According to PBEsol0, Sr2TeH2 [I4/mmm] has a computed min. direct gap of 3.266 eV.